Simulation summary

With PBE+D3+SOC, we obtain for a sheet of SnGeS4 a VBM depth below vacuum of 6.5 eV.

With DFT-PBE, we obtain for the (110) facet of CsCl-type cesium hydride (8.2 Å film) a z_max − z_min of the slab's atomic positions of 5.421 Å and a separation of the closest pair of atoms of 3.225 Å.

With PET-OMAD-S (machine-learned potential), we obtain for ZrMoN2 (space group P-6m2) a VRH shear modulus G of 176.2 GPa, an isotropic Young's modulus in the Voigt–Reuss–Hill (VRH) scheme of 437.4 GPa, a second-order elastic constant C11 of 509.2 GPa, a second-order elastic constant C12 of 143.6 GPa, a second-order elastic constant C13 of 159.1 GPa and a second-order elastic constant C33 of 603.5 GPa.

As measured, undoped Hf3N4 (cubic (c-Hf3N4), I-43d) has a band gap of 1.8 eV. Calculations on neutral interstitial nitrogen in cubic hafnium(IV) nitride (28-atom cell) with DFT-PBE yield a computed largest eigenvalue gap in the neighborhood of the Fermi level of 0.950 eV and a computed occupied-unoccupied gap of 0.000 eV.

Calculations on the (010) surface of alpha-ZrSi (space group Pnma) (5.7 Å film) with DFT-PBE yield a D(E) averaged from about 0.2 eV below to about 0.2 eV above EF of 0.419 states/eV per atom.

Calculations on the (110) facet of TiGeSi (space group F222, #22) (4.3 Å film) with AM05 (remark: doubtful) yield a work function φ of 3.7 eV.

Calculations on a sheet of NbSTe (space group R3m, #160) (1 layer) with DFT-PBE (remark: doubtful) yield a work function φ of 5.0 eV.

Calculations on a sheet of ZrAsBr (space group P3m1) (1 layer) with optB88-vdW (remark: doubtful) yield a VBM depth below vacuum of 5.6 eV.

Calculations on Pd (space group Fm-3m) with rSCAN (remark: doubtful) yield a D(E) averaged from about 0.4 eV below to about 0.4 eV above EF of 1.578 states/eV per atom.

With DFT-PBEsol, we obtain for a tantalum atom occupying a zirconium lattice site (site 2 of 2) in HfZr2MoB8 (space group Pmmm, #47) (25% Ta) a cell parameter a of 3.120 Å, a b of 5.382 Å, a unit-cell edge length c of 6.755 Å, a mean dopant-site bond length (CN = 12) of 2.484 Å and a change in cell volume per atom of -1.407 %.

Calculations on the (010) facet of InAl2As3 (space group Imm2, #44) (12.4 Å film) with SCAN yield an electron affinity χ of 4.2 eV.

Measurements on CrB (Cmcm) find a work function of 3.03 eV (298 K). With rev-vdW-DF2, we obtain for the (001) facet of chromium monoboride (CrB) (space group Cmcm, #63) (4.3 Å film) a work function φ of 4.9 eV.

Calculations on MgZn3Si4O12 (space group C2) with DFT-PBEsol yield a volumetric mass density of 3.946 g/cm^3, an average nearest-neighbor distance of 1.701 Å, a cell parameter a of 9.731 Å, a b of 9.163 Å, a unit-cell edge length c of 5.308 Å and a conventional unit cell angle β of 111.1 degrees.

Calculations on a neutral copper interstitial defect in In3GaSe4 (space group P3m1, #156) (32-atom cell, from the pure elements) with PBE+D3(BJ) (remark: doubtful) yield an E_f of 1.5 eV.

With DFT-PBE, we obtain for the (11-20) surface of CrNbC2 (space group P-6m2) (5.8 Å film) (remark: doubtful) an average nearest-neighbor distance of 1.973 Å, a z_max − z_min of the slab's atomic positions of 4.448 Å and a separation of the closest pair of atoms of 1.871 Å.

Calculations on the neutral copper vacancy in CsCl-type YCu (32-atom cell, Y-rich) with DFT-r2SCAN yield an E_f of 0.6 eV.

Calculations on a (111) film of Ru (about 11 Å thick, with Cu for the outermost Ru) with DFT-r2SCAN yield a work function φ of 4.7 eV.

With DFT (LDA), we obtain for the (100) facet of Ti2Mo2CN3 (space group Imm2, #44) (4.3 Å film) (remark: doubtful: it includes the strain energy of another functional's geometry) a surface energy γ of 3.3 J/m^2.

With DFT-PBE, we obtain for the (11-20) facet of ZrTaN2 (space group P-6m2, #187) (9.2 Å film) an average nearest-neighbor distance of 2.144 Å, a z_max − z_min of the slab's atomic positions of 7.726 Å and a separation of the closest pair of atoms of 2.014 Å.

Calculations on a sheet of BiSbSTe2 (space group R3m) (2 layers) with r2SCAN+D3(BJ) yield a computed min. direct gap of 0.721 eV.

Calculations on C substituting for As (next to 1 Sn and 3 Zn) in ZnSnAs2 (space group R3m) (1 in 14) with DFT-PBEsol yield a D(E) averaged from about 0.4 eV below to about 0.4 eV above EF of 0.163 states/eV per atom.

Calculations on Zn2Cl3Br (space group P3m1, #156) with HSE06@PBE yield a computed energy gap of 4.4 eV.

With DFT-PBE, we obtain for K4Ag2SbAs (space group Amm2, #38) a polycrystalline P-wave velocity of 2.929 km/s, a vt (polycrystal) of 1.599 km/s and a θD from the mean sound velocity of 165.3 K.

Calculations on the (010) facet of IrPtSi2 (space group P21/m, #11) (7.1 Å film) with DFT-PBEsol yield a D(E) averaged from about 0.2 eV below to about 0.2 eV above EF of 0.443 states/eV per atom.

With DFT-PBE, we obtain for the (100) facet of Hg5Se2Te3 (space group Imm2, #44) (4.6 Å film) a surface energy γ of 0.1 J/m^2.

With DFT-PBEsol, we obtain for GeSn2N4 (space group P21/m, #11) a K0 of 135 GPa.

Calculations on neutral lanthanum on the lithium site in LiLaIn6 (space group P4/mmm, #123) (32-atom cell, from the pure elements) with DFT-PBEsol yield an E_f of -1.1 eV.

With rigid-ion Morse (force field), we obtain for Ba2SrTi3O9 (space group P-3m1, #164) a θD from the mean sound velocity of 563.6 K.

Calculations on the (11-20) facet of chromium nitride (CrN) (space group P-6m2, #187) (9.4 Å film) with DFT-PBE yield an average nearest-neighbor distance of 1.971 Å, a z_max − z_min of the slab's atomic positions of 7.988 Å and a separation of the closest pair of atoms of 1.889 Å.

With DFT (LDA), we obtain for the (100) surface of TiCoNiSi6 (space group I4mm) (5.4 Å film) a D(E) averaged from about 0.2 eV below to about 0.2 eV above EF of 0.494 states/eV per atom.

With PET-MAD-S 1.6+D3(BJ) (machine-learned potential), we obtain for a neutral Al-on-Ga antisite (site 2 of 3) in Ga7AlP2As6 (space group R3) (32-atom cell, from the pure elements) an E_f of -0.3 eV.

Calculations on a phosphorus atom occupying a sulfur lattice site (site 1 of 4) in WMo3S8 (space group Pmm2, #25) (1 in 16) with r2SCAN+D3(BJ) yield a cell parameter a of 3.184 Å, a b of 12.13 Å, a unit-cell edge length c of 5.511 Å, a mean dopant-site bond length (CN = 3) of 2.407 Å and a change in cell volume per atom of -0.825 %.